Compound, Symmetry, System, Method, Result
platinum monoboride, R-3m, "point defect Cl_B, 1/14 substitution", DFT (PBEsol), substitution energy 3.7 eV
Ti9ZnIn2, P4/mmm, "neutral Ti vacancy (site 2 of 4), 24-atom cell", r²SCAN+SOC, average DOS within approximately ±0.4 eV of the Fermi level 1.228 states/eV per atom
Al2BP2As, I-4m2, -, HSEsol, calculated bandgap energy 1.4 eV
NiNb2S6, C2/m, "neutral S vacancy (next to 2 Nb and 1 Ni), 27-atom cell", PBEsol+DMFT, maximum dynamically screened moment of a d shell in the paramagnetic state 0.182 μ_B; largest instantaneous d-shell magnetic moment 1.665 μ_B